{"formula": "a free-standing (001) film of 6 cation layers cut from tetragonal (P42/nmc) HfO2", "case": "indexed on a 3.6 × 3.6 × 5.2 Å cell, with 1 × (O replaced by NH) on each face per 25 Å² cell", "xc": "r2SCAN+rVV10", "remark": "not checked against measurements; it may have no barrier to the lower form; only metastable", "surface stress σs parallel to the 5.04 Å side of the cell (+ tensile, − compressive) [N/m]": 1.52, "surface stress σs perpendicular to the 5.04 Å cell vector (negative if compressive) [N/m]": 1.52, "magnitude of the surface shear stress along the 5.04 Å cell edge [N/m]": 5.65}
{"formula": "unsupported 8-cation-layer (100) slab cleaved from ferroelectric o-Hf0.5Zr0.5O2 (Pca21)", "case": "c as the polar axis, Hf and Zr alternating plane by plane, 2 O removed from each face of the 26 Å² slab cell with 2 F added for each one", "xc": "r2SCAN+rVV10", "remark": "not checked against measurements", "surface stress σs parallel to the 5.04 Å side of the cell (+ tensile, − compressive) [N/m]": 0.44, "surface stress σs perpendicular to the 5.04 Å cell vector (negative if compressive) [N/m]": -0.50, "magnitude of the surface shear stress along the 5.04 Å cell edge [N/m]": 0.76}